First-principles data

| Crystal | System | Functional | Remark | Scatter (1σ) of the core-level In 3d binding-energy shift (over 7 sites where that is In) [eV] |
|---|---|---|---|---|
| amorphous In-Ga oxide (In:Ga = 3:1) | nearest metal to an H on metal at an O vacancy holding one H (charge -1; with two electrons trapped on metals) | LAK ΔSCF on r²SCAN geometries | not checked against measurements; a learned potential made the glass; most sites may ionize in a larger cell; some sites aren't minima in HSE06; most sites are probably less stable than at charge +1 | 0.37 |